We ran DFT-r2SCAN on Sr2CrNbO6 (Fm-3m) (spins ferromagnetic) and found that its average volume per atom is 12.3 A^3/atom.